β-Ga2O3 in C2/m, substitutional cadmium impurity at the gallium site (Cd_Ga), on the Ga site with 6 O neighbours at a mean 2.00 Å, net spin 2 μB at charge +1 and 1 μB at charge 0 by r2SCAN (remark: the host also self-traps holes; such energies were too low in their lab check) => vertical optical transition energy for hole ionization at q = +1 0.56 eV
SiF3 on the Si-terminated PtSi(011) surface (axes b < a < c) with a precoverage of 10.1 Si per nm², 1.58 nm² cell by r2SCAN+rVV10//rev-vdW-DF2 (remark: the same calculation in rev-vdW-DF2 missed its lab check on clean surfaces) => E_f [HF(g)/SiH4(g)/H2(g) reference] -4.78 eV, adsorption energy relative to that on the clean surface (positive = destabilized) 0.30 eV
first transition state in the aqueous cleavage of the Si-H bond of Si(CH3)3-H (a cluster model of hydrogen-rich SiC or SiCO) by F⁻, 3 further explicit waters, etchant at 1 mol/L, associative path; at this point: Si-F forms by ωB97M-V/SMD//B3LYP-D4 => bond order (Wiberg) of the Si–H linkage to the departing fragment 0.72, IAO atomic charge at the Si centre 1.27 e, partial charge on the leaving hydrogen from intrinsic atomic orbital analysis -0.32 e, Wiberg bond index of the forming Si–F bond 0.20
wurtzite GaN in P63mc, complex of a substitutional iron impurity at the gallium site and a substitutional boron impurity at the gallium site (Fe_Ga–B_Ga), charge 0, spin 5/2, about C1 symmetry, nucleus: Ga with 4 N at 1.94 to 1.95 Å, 3.22 Å from the atom with the most spin by r2SCAN on HSE06 geometries => Voronoi spin population of the atom 0.011 electrons
reaction Ru(acac)2(CO)2* → Ru(acac)2(CO)* + CO* on Al-terminated RuAl(100) precovered with 2.5 CH3 per nm², 1.61 nm² cell, acac: acetylacetonate by harmonic transition-state theory on optB88-vdW//rev-vdW-DF2 (remark: the same calculation in rev-vdW-DF2 missed its lab check on clean surfaces' barriers; may be too fast, as any rise to the separated fragments isn't counted) => log10 of the forward rate constant in s⁻¹ at 200 °C 4.0, log10 of the forward rate constant in s⁻¹ at 300 °C 5.5, log10 of the forward rate constant in s⁻¹ at 400 °C 6.6
β-Si3N4, substitutional palladium impurity at the silicon site (Pd_Si), charge -2, spin 1, about Cs symmetry, nucleus: Pd with 4 N at 2.03 to 2.06 Å, part of the defect and with the most spin by HSE06 (remark: transition-metal guests' couplings missed their lab check; the orbital term is left out, and may be large) => Fermi contact hyperfine coupling of ¹⁰⁵Pd 51.8 MHz, b(¹⁰⁵Pd) [A∥ = a + 2b] -11.0 MHz
bare (0001)-oriented ruthenium surface, N atom (bonded to C and Mo, and to Ru of the surface) of intact adsorbed Mo(NtBu)2(NMe2)2, coverage 0.63 per nm² by RPBE ΔSCF on r2SCAN+rVV10 geometries (remark: its lab check passed, but had no case like this; partly dissociated, with a bond stretched by over 18%) => EB(N 1s) (EF = 0, calibrated to one experimental line) 397.09 eV
the gas-phase dissociative electron attachment e⁻ + Pt(MeCp)Me2(NH2) → Pt(MeCp)Me2 + NH2⁻ by B2GP-PLYP-D3(BJ)//ωB97X-D3(BJ) (remark: not checked against measurements) => thermodynamic energy threshold E_thr at 0 K 1.55 eV
tetragonal polymorph of ZrO2 (P42/nmc) with 3.12% of its cation sites taken by Sr and 6.25% by Nb, stress-free, one quasi-random Zr29Nb2SrO64 cell by HSE06 (remark: not checked against measurements; the tetragonal cell is distorted, and is tetragonal only on average) => shortest pseudocubic lattice parameter 5.087 angstrom, bpc (apc ≤ bpc ≤ cpc) 5.098 angstrom, pseudocubic long-axis length 5.223 angstrom
hydroxylated bixbyite In2O3(111) surface with 3.4 bridging OH groups per nm², C atom (in C5HF6O2; bonded to 3 F and C; C-F 1.32 to 1.35 Å, C-C 1.55 Å) of reacted hexafluoroacetylacetone (enol) (split into C5HF6O2 (on In) and H (on O)), coverage 0.56 per nm² by r2SCAN ΔSCF on r2SCAN+rVV10 geometries (remark: not checked against measurements; other products may be lower; less sure, as electrons probably drifted into a level that the hole pulls down) => C 1s core-level shift (CLS) referenced to C in gas-phase hfacH bound to 3 F and C with bond lengths to heavy atoms of 1.34, 1.34, 1.34 and 1.52 Å -2.36 eV, final-state (screening) part of the C 1s shift (relative to C bonded to 3 F and C in gaseous Hhfac, 1.34, 1.34, 1.34 and 1.52 Å from its heavy neighbours) -1.23 eV
a single Si adatom on bare NiAl(110) by RPBE (remark: the same calculation in r2SCAN+rVV10 missed its lab check on barriers) => minimum activation energy for surface diffusion by hopping 0.468 eV, activation energy for adatom hopping in the second easiest direction 0.596 eV
InP in P63mc, wurtzite structure, in shear on (10-10) along [-12-10], other stresses relaxed by r2SCAN => elastic strain energy per atom at a shear strain of 21% 105.4 meV atom⁻¹, elastic strain energy per atom at a shear strain of 24.5% 136.8 meV atom⁻¹, elastic strain energy per atom at a shear strain of 28% 169.5 meV atom⁻¹, elastic strain energy per atom at a shear strain of 31.5% 202.2 meV atom⁻¹, elastic strain energy per atom at a shear strain of 35% 233.2 meV atom⁻¹
protolytic elimination of HF from Rh(CH3O)F5 + CH3OH to form Rh(CH3O)2F4 in the gas phase by transition-state theory with Eckart tunneling on ωB97M-V//ωB97X-D3(BJ) (remark: this method missed its lab check on rates; spin-contaminated; a ground state's spin is unsure; needs a change of spin, so may be far slower; another path, which needs no crossing of spins, may set the rate; overstated, as the saddle lies below the reactants) => high-pressure-limit log10 reaction probability per collision at 100 °C on the quartet surface -0.4, high-pressure-limit log10 reaction probability per collision at 200 °C on the quartet surface -1.0, high-pressure-limit log10 reaction probability per collision at 300 °C on the quartet surface -1.4, high-pressure-limit log10 reaction probability per collision at 400 °C on the quartet surface -1.7
free-standing (101) slab of tetragonal (P42/nmc) Hf0.5Zr0.5O2 with 6 cation layers, indexed on a 3.6 × 3.6 × 5.2 Å cell, Hf and Zr in alternate planes, bare, doped with 2 Sc for Hf and 1 O vacancy per 45 Å² cell, dopants in the second cation layer by one-shot HSE06 on r2SCAN+rVV10 orbitals and geometries (remark: not checked against measurements; the doped film is only metastable) => ΔE_sol for host + bixbyite Sc2O3 → Sc-doped host + monoclinic HfO2 -0.193 eV per Sc
Hf0.5Zr0.5O2:Sc,Cl (Pbcn, Sc cation fraction 6.25%, Cl anion fraction 3.12%), stress-free, one quasi-random Hf15Zr15Sc2O62Cl2 cell by r2SCAN+rVV10 => average Bader charge of Sc 2.10 e, average Bader charge of Hf 2.73 e, average Bader charge of Zr 2.69 e, average Bader charge of O -1.36 e, average Bader charge of Cl -0.71 e
α-quartz SiO2 in P3221, substitutional bismuth impurity at the silicon site (Bi_Si), charge 0, spin 1/2, about C1 symmetry by DD-PBE0 on HSE06 geometries => total spin-up minus spin-down population of the Bi atoms 0.23 electrons, total spin-up minus spin-down population of the O atoms 0.76 electrons, total spin-up minus spin-down population of the Si atoms 0.01 electrons
Si2Cl6 on amorphous HfO2 (6.7 F per nm²), coverage 0.84 per nm², reacted: split into Si2FCl5 (with F from the surface, on Hf) and Cl (on Hf), 1 Si-Cl bond opened by r2SCAN+rVV10 (remark: not checked against measurements; one small patch, and a learned potential made the glass; the surface is metastable, as it has a lower form; other products may be lower) => E_ads for reactive adsorption from the gas phase (negative if exothermic) -1.21 eV
amorphous oxide of Ga and Zn in the atomic ratio 1:2, O atom (bonded to 2 Ga and 2 Zn; 3.08 Å from the defect) at an O vacancy holding one H (charge +1; as H on metal; the missing O was bonded to 4 Zn; nearest metals Zn at 1.7 Å, Zn at 1.9 Å, Zn at 2.1 Å, Zn at 2.4 Å and Zn at 3.4 Å) by r2SCAN (remark: not checked against measurements; a learned potential made the glass; without the cell's charged background, about 0.2 eV higher per unit of positive charge; with the core hole its sign may differ) => initial-state O 1s binding energy relative to the average for oxygen in the defect-free film 0.13 eV, O 1s binding energy shift without final-state effects, relative to the same atom in the absence of the defect 0.11 eV
interstitial H in amorphous In-Sn-Zn oxide (In:Sn:Zn = 1:1:1), mean over O sites bonded to 3 In + 1 Sn by r2SCAN (remark: a learned potential made the glass; not checked against measurements) => ΔE relative to the O-site average, q = +1 0.15 eV
hexagonal BN, complex of antisite boron on the nitrogen sublattice and a substitutional aluminum impurity at the boron site (B_N–Al_B), at the measured lattice, charge +3, spin 1/2, about Cs symmetry, nucleus: B with 3 N at 1.42 to 1.51 Å, 2.55 Å from the atom with the most spin, mean of 2 alike by r2SCAN on HSE06 geometries => ¹¹B quadrupolar coupling constant CQ 3.69 MHz, Voronoi spin population of the atom 0.015 electrons
near-interfacial H_i defect in the SiO2-on-Si(001) structure (model #2), 1.1 Å into the Si from interface 1, bonded to 2 Si at charge +1, bonded to 1 Si at charge -1 by HISS (remark: one site in one model; includes a wider rearrangement of the stack; its depth differs with its charge; the same calculation in HSE06 missed its lab check) => U_eff (q = 0) -0.07 eV
clean Si0.5Ge0.5(100)-p(2×2) with buckled dimers, C atom (in C8H13Pt; bonded to H and 2 C; C-C 1.37 to 1.45 Å) of reacted Pt(MeCp)Me3 (split into C8H13Pt (on Ge and Si) and CH3 (on Si)), coverage 0.82 per nm² by PBEsol ΔSCF on r2SCAN+rVV10 geometries (remark: not checked against measurements; one random arrangement of the alloy; other products may be lower; less sure, as electrons probably drifted into a level that the hole pulls down) => core-level C 1s binding-energy shift (relative to C bonded to H, 2 C and Pt in gaseous Pt(MeCp)Me3, a mean over 2 such atoms) -1.16 eV
TiSi2 in Cmcm, vacancy-assisted nickel migration, on Ti's site, paired with a vacancy of Ti, axes a < c < b by r2SCAN (remark: not checked against measurements) => solute–vacancy binding energy (positive = attractive) 0.14 eV
(Li, Sc)-codoped ZnO in the rocksalt structure (4.17% and 4.17% of cation sites, respectively), stress-free, one quasi-random Zn44Li2Sc2O48 cell by r2SCAN (remark: not checked against measurements) => a-axis length 4.271 angstrom